DFT results

(0001)-oriented β-Si3N4 with 6.0 NH2 and 6.0 NH surface species per nm², band of the wag of NH2 bonded to Hf and Si (one mode per cell) at the reacting site before the step N-Hf(NH2)(NMe2)2* + NH3 → N-Hf(NH2)2(NMe2)* + HNMe2 (earlier: Hf(NMe2)4 binds at N-H and loses NMe2 as HNMe2, then NH3 replaces the grafted group's NMe2 with NH2, releasing HNMe2), in-plane cell area of 1.5 nm² | r²SCAN+rVV10 (remark: such values missed their lab check in r2SCAN+rVV10) | harmonic wavenumber: 812 1/cm
α-Al2O3 [R-3c], C on O's site next to interstitial H, net spin 1 μB at charge 0 and 0 μB at charge -1 | r²SCAN | mass-weighted lattice relaxation ΔQ between the 0 and -1 charge states: 1.55 amu^½ Å | ΔR_max between charge states 0 and -1: 0.52 Å
amorphous HfO2 surface with 6.7 OH groups per nm², band of the bend of OH bonded to two Hf (the 3rd highest in wavenumber of 3 such; one mode per cell) at the reacting site before the step O-H* + SiMe3(NMe2) → O-SiMe3* + HNMe2, in-plane cell area of 1.2 nm² | GGA-PBEsol (remark: not checked against measurements; one small patch, and a learned potential made the glass) | IR band intensity per simulation cell (electric field along the surface normal): 14 km/mol
cobalt monosilicide [P213], random distribution of interstitial nitrogen, c = 6.2/100 per lattice site, FM starting guess | GGA-PBEsol | mean absolute value of the on-site magnetic moments m_i: 0.00 μB | maximum magnitude of the on-site magnetic moment: 0.00 μB
clean monoclinic ZrO2(-111) surface, etch step *ZrF + HF(g) → *ZrF-F + H (on 1 O), where F is shared with Zr (HF splitting its H-F bond; once the site has reacted with 1 HF), surface area of 1.33 nm² per cell | RPBE//r²SCAN+rVV10 (remark: not checked against measurements; a higher saddle may lie on the way; the saddle covers only a later part of the step; the saddle covers only part of the step) | reverse reaction barrier: -0.04 eV
the reaction Mo(CH2CHCH2)Cp(CO)2* → Mo(cyclo[CCHCHCHCH])(CH2CHCH2)(CO)2* + H* on Mo(321) precovered with 1.8 CH2CHCH2 per nm², 1.67 nm² cell | harmonic transition-state theory on rev-vdW-DF2 (remark: this method missed its lab check on clean surfaces' barriers; the layer rearranges into a higher form than its reference, and a lower one may exist; the search may have missed a lower arrangement of the layer; may be too fast, as any rise to the separated fragments isn't counted) | log10 of the probability of reaction per impinging gas molecule at 300 °C, provided the layer does not block it: 0.0
rutile SnO2 [P42/mnm], Sb on Sn's site next to a vacancy of Sn, charge -2, spin 1/2, about C1 symmetry, nucleus: Sn with 6 O at 1.93 to 2.12 Å, 2.09 Å from the atom with the most spin | HSE (remark: not fully relaxed; the isotropic part lacks core polarization) | smallest-magnitude principal value of the ¹¹⁹Sn hyperfine tensor: 149 MHz | intermediate-magnitude principal value of the ¹¹⁹Sn hyperfine tensor: 150 MHz | largest-magnitude ¹¹⁹Sn A-tensor principal component: 168 MHz
wurtzite GaN [P63mc], interstitial Ag, charge +2, spin 1/2, about Cs symmetry, nucleus: N with 3 Ga at 1.90 to 2.01 Å and 1 Ag at 2.07 Å, with the most spin | PBEsol on HSE06 geometries | isotropic part of the nitrogen-14 hyperfine tensor: 16.2 MHz | ¹⁴N anisotropic hyperfine constant b (A∥ = a + 2b): 20.0 MHz | ¹⁴N quadrupole coupling constant e²qQ/h: 2.65 MHz | integrated spin magnetization in the atom's Voronoi volume: 0.418 electrons
a shorted capacitor of wurtzite AlN (0001) between Ru(0001) electrodes, 8 cation planes thick, hcp Ru strained to fit the film, abrupt single-domain model, with 2/3 N added for each outermost cation at its top interface, polarized toward the top interface, at the interface that the polarization points away from | r²SCAN+rVV10 (remark: not checked against measurements) | N_contacts/A for N(film)–Ru(electrode): 12.0 per nm² | minimum distance between N in the film and Ru in the electrode: 2.19 Å | mean interfacial bond length between film N and electrode Ru: 2.20 Å | N_contacts/A for Al(film)–Ru(electrode): 16.0 per nm² | minimum distance between Al in the film and Ru in the electrode: 2.83 Å | mean interfacial bond length between film Al and electrode Ru: 2.92 Å
non-crystalline In–Ga–Zn oxide with [In]:[Ga]:[Zn] = 2:1:1, In atom (bonded to 7 O; 3.75 Å from the defect) at an O vacancy holding one H (charge -1; as H on metal; the missing O was bonded to 3 In and 1 Zn; nearest metals Zn at 1.7 Å, In at 1.9 Å, In at 2.0 Å, In at 2.4 Å and Ga at 3.7 Å) | HSE06 on r²SCAN geometries (remark: such values missed their lab check, which had only other elements; a learned potential made the glass; it may ionize in a larger cell; metals trap two of the electrons, and in HSE06 such forms are almost never as stable as charge +1) | C_Q(¹¹⁵In): -126 MHz
t-Hf0.5Zr0.5O2 (112) slab in vacuum (P42/nmc, 8 cation layers), 3 HCl adsorbed on each side of the slab per 37 Å² cell, Hf and Zr on alternating planes, indexed to a 3.6 × 3.6 × 5.2 Å bulk cell | r²SCAN+rVV10 (remark: not checked against measurements; it may have no barrier to the lower form; sensitive to the arrangement of H; only metastable) | cation layer 1–2 spacing change vs. bulk (layer 1 on the higher-E_vac side): -2.7 % | cation layer 2–3 spacing change vs. bulk (layer 1 on the higher-E_vac side): 0.5 % | cation layer 3–4 spacing change vs. bulk (layer 1 on the higher-E_vac side): 0.3 % | cation layer 4–5 spacing change vs. bulk (layer 1 on the higher-E_vac side): 0.7 % | cation layer 5–6 spacing change vs. bulk (layer 1 on the higher-E_vac side): -0.9 % | cation layer 6–7 spacing change vs. bulk (layer 1 on the higher-E_vac side): 5.1 %
initial intermediate in aqueous-phase Si–O bond breaking by HF in the Si(OH)3–OSi(OH)2F cluster model of SiO2, 3 further explicit waters, etchant at 1 mol/L, associative path; at this point: adduct | B3LYP-D4/C-PCM | Si-O bond distance (bond to the leaving group): 1.755 Å | Si–F distance to the incoming group: 1.728 Å | new bond–leaving group bond angle: 178 °
B2H6 over fluorinated c-Y2O3(111) (bixbyite, 3.1 F_br per nm²), adsorbed as the whole molecule, 0.52 per square nanometre | r²SCAN+rVV10 (remark: not checked against measurements; at best metastable, as a reacted form is lower in r2SCAN+rVV10) | ΔE_ads (negative means binding): -0.52 eV
bare Ni(111) surface, ordered monolayer of the carboxylic acid C12H24O3 (R-COOH → RCOO* + ½ H2, R = 11-hydroxyundecyl), coverage 5.5 molecules nm⁻², 2 per surface cell | BEEF-vdW on rev-vdW-DF2 geometries (remark: not checked against measurements; uncertain by about 0.2 μB) | change in spin moment of the ferromagnetic slab upon adsorption: 0.2 μB per molecule
non-crystalline In–Ga–Zn oxide with [In]:[Ga]:[Zn] = 2:3:1, 11 O atoms (those within 4 Å of the defect) at an O vacancy (charge +2; the missing O was bonded to 2 In, 1 Ga and 1 Zn; nearest metals In at 2.3 Å, Zn at 2.3 Å, In at 2.9 Å, Ga at 2.9 Å and Ga at 3.4 Å) | r²SCAN (remark: not checked against measurements; a learned potential made the glass; without the cell's charged background, about 0.2 eV higher per unit of positive charge) | average O 1s XPS binding-energy shift (initial-state approximation, referenced to the same atoms without the defect): 0.18 eV
alpha-germanium, N_Ge–O_i center, at the measured lattice, charge 0, C1 symmetry, local vibrational mode: the highest of 4, an asymmetric Ge-O-Ge stretch | r²SCAN (remark: the cell may be too small) | harmonic wavenumber shift Δν on substituting ¹⁸O for ¹⁶O at the defect's oxygen site: -42.8 1/cm
a single Al adatom on Ru(0001) under 1.5% of biaxial compression | transition-state theory on PBEsol with r²SCAN+rVV10's prefactor (remark: not checked against measurements) | jump rate per path along the easiest diffusion direction at 25 °C: 9.3e+09 s⁻¹ | jump rate per path along the easiest diffusion direction at 100 °C: 3.1e+10 s⁻¹ | jump rate per path along the easiest diffusion direction at 250 °C: 1.2e+11 s⁻¹
HfB2 [P6/mmm], dissolved Ag, rich limits set by the pure elements or spontaneous vacancies, ignoring other compounds | r²SCAN (remark: this method missed its lab check; may not be converged with the cell's size; this route is in doubt) | equilibrium E_a for Hf-vacancy-assisted diffusion from the ground-state site, Hf-rich: 11.41 eV | activation energy for Hf-vacancy-mediated diffusion at equilibrium under B-rich conditions, referenced to the most stable site: 6.55 eV
wurtzite aluminum nitride [P63mc], P_Al, overall spin moment 1 μB when the defect charge is -1, 0 μB when it is -2 | HSE (remark: one charge is never the lowest (negative U); such values missed their lab check) | ΔE_rel at q = -1, initial geometry q = -2: 0.90 eV | HR factor, q = -1, starting at the q = -2 geometry: 15 | effective phonon frequency ħΩ for charge state -1 in the -1/-2 configuration coordinate diagram: 51 meV | ΔE_rel at q = -2, initial geometry q = -1: 0.97 eV | HR factor, q = -2, starting at the q = -1 geometry: 17 | effective phonon frequency ħΩ for charge state -2 in the -1/-2 configuration coordinate diagram: 52 meV
zinc-blende gallium antimonide, Au_Ga | DD-RSH-CAM | Au–Sb nearest-neighbour bond length for charge 0: 2.62 Å | off-center displacement of Au (charge state 0): 0.01 Å | Au–Sb nearest-neighbour bond length for charge -1: 2.62 Å | off-center displacement of Au (charge state -1): 0.01 Å | Au–Sb nearest-neighbour bond length for charge -2: 2.62 Å | off-center displacement of Au (charge state -2): 0.01 Å
hydroxylated α-cristobalite SiO2(101) (single silanols, 4.9 OH/nm²), band of the C-H stretch of CH3 bonded to Mo (one mode per cell) at the reacting site after the step O-MoCl4* + AlMe3 → O-MoMeCl3* + AlMe2Cl (earlier: MoCl5 binds at O-H and loses Cl as HCl), in-plane cell area of 1.6 nm² | GGA-PBEsol (remark: the product may have lower forms) | mean internuclear distance r of the bonds taking part in the stretch: 1.103 Å
Mo atom inserted into amorphous ZrSiO4, q = +2 e, Fermi level in mid-gap, arithmetic mean over the global-minimum sites of the cells | HSE06 on r²SCAN geometries (remark: not checked against measurements; a learned potential made the glass) | E_sol vs. isolated Mo atom: -4.44 eV
clean In0.5Ga0.5As(110), etch step CH3Cl(g) → CH3 (on 1 As) + Cl (on 1 In) (CH3Cl breaking its C-Cl bond), simulation cell of 1.46 nm² | transition-state theory on r²SCAN+rVV10 (remark: not checked against measurements; the alloy is an ordered stand-in) | log10 of the elementary-step rate per free surface site in s⁻¹ from the gas at p = 1 Torr and T = 25 °C: 0.8 | log10 of the elementary-step rate per free surface site in s⁻¹ from the gas at p = 1 Torr and T = 250 °C: 1.4 | log10 of the elementary-step rate per free surface site in s⁻¹ from the gas at p = 1 Torr and T = 600 °C: 1.9 | log10 of the rate constant in s⁻¹ for passage from the adsorbed state through the TS at 25 °C: 1.9 | log10 of the rate constant in s⁻¹ for passage from the adsorbed state through the TS at 250 °C: 6.2 | log10 of the rate constant in s⁻¹ for passage from the adsorbed state through the TS at 600 °C: 8.5
amorphous In-Ga-O with In:Ga = 1:1, O atom (bonded to 2 In and 1 Ga; 3.53 Å from the defect) at interstitial H (charge -1; as a hydroxyl; nearest metals In at 2.5 Å, In at 2.5 Å, In at 2.6 Å, In at 2.8 Å and Ga at 3.0 Å) | LAK on r²SCAN geometries (remark: such values missed their lab check; a learned potential made the glass; metals trap two of the electrons, and in HSE06 such forms are almost never as stable as charge +1; includes a lasting rearrangement of the glass) | ¹⁷O quadrupolar coupling constant C_Q: 5.34 MHz